Simulation summary

When monoclinic Al₃Ta₄Si₃ (No. 13) (m/n superlattice, m = 2, n = 2) is calculated with r2SCAN, the volume is 16 Å³ per atom.
We ran PBEsol on Ca2MgGa7 (P-4m2) and found that its volume is 20 Å³ per atom.
When cubic Ni₄IrNb (No. 216) is calculated with PBEsol, the volume is 12 Å³ per atom.
When monoclinic ZrCeSr₂N₄ (No. 13) (m/n superlattice, m = 2, n = 2) is calculated with HSE06, the volume is 16 Å³ per atom.
We ran MACE-MPA-0 (machine-learned potential) on orthorhombic Ni₂ZrHfSi₂Ge₂ (No. 25) (m/n superlattice, m = 1, n = 1) and found that its volume is 16 Å³ per atom.
When monoclinic Ni₂PtCuCo₂Si₆ (No. 6) (m/n superlattice, m = 1, n = 1) is calculated with PET-OMat-S (machine-learned potential), the volume is 14 Å³ per atom.
When orthorhombic ZnAg₂BaGe (No. 44) is calculated with HSE06, the volume is 24 Å³ per atom.
We ran LDA on rhombohedral AlScCu₂O₄ (No. 166) (m/n superlattice, m = 2, n = 2) and found that its volume is 11 Å³ per atom.
We ran MACE-MPA-0 (machine-learned potential) on tetragonal IrErGe₃ (No. 107) and found that its volume is 19 Å³ per atom.
When Rh2PtAl4 (R-3m) is calculated with PET-OMat-S (machine-learned potential), the volume is 15 Å³ per atom.
We ran PBEsol on cubic PtCo₄W (No. 216) and found that its volume is 12 Å³ per atom.
We ran PBEsol on cubic ZnFe₄Ti (No. 216) (remark: doubtful) and found that its volume is 12 Å³ per atom.